DFT results

With PBEsol + Kubo-Greenwood, we obtain for Ru randomly substituted for Cu in Cu (#225) (defect-to-lattice-site ratio 12.0:100, frozen ions, orientationally averaged) a residual resistivity of 109 μΩ cm and a residual resistivity per defect concentration of 9.1 μΩ cm per % of sites.
Calculations on randomly placed interstitial F atoms in CuAl2 (I4/mcm) (6.2 per 100 lattice sites, atoms at rest, averaged over directions) with LDA + Kubo-Greenwood on PBEsol geometries (remark: not checked against measurements) yield a residual resistivity of 20.0 μΩ cm and a residual resistivity per defect concentration of 3.2 μΩ cm per % of sites.